Simulation summary

1. NH$_2$_ads on iridium (111): rev-vdW-DF2 shortest bond from adsorbate N to surface Ir 2.09 Å, N-H bond length within the adsorbate 1.02 Å